Calculated properties

1. AlN, N antisite on the Al site, charge +3, spin 1/2, about Cs symmetry, nucleus: Al with 4 N at 1.86 to 1.89 Å, 1.88 Å from the atom with the most spin, mean of 2 alike: PBEsol on HSE06 geometries (remark: the isotropic part lacks core polarization) isotropic component of the aluminum-27 hyperfine interaction -26.1 MHz, b(²⁷Al) = (A∥ − A_iso)/2 1.05 MHz
2. alpha-Al2O3 (space group R-3c), interstitial O next to interstitial O, charge -1, spin 1/2, about C1 symmetry, nucleus: Al with 6 O at 1.84 to 2.04 Å, 1.85 Å from the atom with the most spin: PBEsol on HSE06 geometries (remark: this charge is never the stable one; the isotropic part lacks core polarization) isotropic component of the aluminum-27 hyperfine interaction -22.2 MHz, b(²⁷Al) = (A∥ − A_iso)/2 -1.00 MHz